Calculated properties

- AlZn₂Ag₄ (No. 65): DFT-r2SCAN abs. cross section per particle volume (small sphere in water, 400–700 nm) 17 μm²/μm³, abs. cross section per particle volume (small sphere in water, 700–1350 nm) 3.2 μm²/μm³
- Ga₃Sr₂ (No. 43): DFT-r2SCAN abs. cross section per particle volume (small sphere in water, 400–700 nm) 18 μm²/μm³, abs. cross section per particle volume (small sphere in water, 700–1350 nm) 5.0 μm²/μm³
- PdMn₄Ta₅ (No. 123): DFT-r2SCAN abs. cross section per particle volume (small sphere in water, 400–700 nm) 8.4 μm²/μm³, abs. cross section per particle volume (small sphere in water, 700–1350 nm) 3.9 μm²/μm³
- ordered InSb₀.₅As₀.₅ (No. 115): r²SCAN+rVV10 abs. cross section per particle volume (small sphere in water, 400–700 nm) 8.1 μm²/μm³, abs. cross section per particle volume (small sphere in water, 700–1350 nm) 1.7 μm²/μm³
- CsCl-type PdHf: DFT-r2SCAN abs. cross section per particle volume (small sphere in water, 400–700 nm) 35 μm²/μm³, abs. cross section per particle volume (small sphere in water, 700–1350 nm) 4.6 μm²/μm³
- Ti4AlSnN2 (P-6m2): DFT-r2SCAN abs. cross section per particle volume (small sphere in water, 400–700 nm) 14 μm²/μm³, abs. cross section per particle volume (small sphere in water, 700–1350 nm) 6.0 μm²/μm³
- Sr2Au3Al (Fmmm): DFT-r2SCAN abs. cross section per particle volume (small sphere in water, 400–700 nm) 32 μm²/μm³, abs. cross section per particle volume (small sphere in water, 700–1350 nm) 9.5 μm²/μm³
- AlVGe (No. 129): DFT-r2SCAN abs. cross section per particle volume (small sphere in water, 400–700 nm) 8.5 μm²/μm³, abs. cross section per particle volume (small sphere in water, 700–1350 nm) 3.5 μm²/μm³